DFT results

r2SCAN+D4 gives ordered Zn₀.₅Hg₀.₅Se₀.₅S₀.₂₅Te₀.₂₅ in Pm (remark: doubtful: the gap is so narrow that the bands may be inverted) a hole mass (harmonic mean over directions) of 0.093 m_e.
TASK predicts that CsRb₂Au₃ in P4/mmm has a hole mass (harmonic mean over directions) of 0.293 m_e.
PBEsol predicts that ordered ScAl₀.₂₅In₀.₇₅O₃ in P1̄ (remark: doubtful) has a hole mass (harmonic mean over directions) of 2.335 m_e.
MS0 predicts that InGaY2N4 in R3m has a hole mass (harmonic mean over directions) of 0.359 m_e.
mTASK predicts that ordered BeS₀.₅Se₀.₅ in I4̄2d has a hole mass (harmonic mean over directions) of 0.561 m_e.
HLE17 gives GaBP₂ in R3m a hole mass (harmonic mean over directions) of 0.304 m_e.
HSE06 gives Rb2CaCl2Br2 in I4/mmm (remark: doubtful) a hole mass (harmonic mean over directions) of 2.249 m_e.
LDA gives Rb₆OTe₂ in P3̄m1 (remark: doubtful) a hole mass (harmonic mean over directions) of 1.002 m_e.